At the rev-vdW-DF2 level, a free-standing 2D crystal of ordered GeS0.25Se0.25Te0.5 (biaxial strain ε_∥ = +1.6%) shows a calculated band-gap energy of 0.85 eV.
At the PET-OMAD-S+D3(BJ) (machine-learned potential) level, ordered Na0.5Li0.5NbO3 in #146 (+2% [0001] uniaxial strain) shows an average volume per atom of 11.2 A^3/atom.
At the SevenNet-0 (machine-learned potential) level, ordered ZnSn0.5Ge0.5O3 in #146 (remark: without LO-TO splitting) shows a maximum zone-center phonon frequency (no LO-TO splitting) of 680 cm^-1.
According to PBE0@PBE, a free-standing 2D crystal of BiSbSeTe2 (uniaxially strained in-plane by +4.5%, normal to a shortest lattice vector, remaining dimensions unchanged) has an electron affinity of 4.48 eV.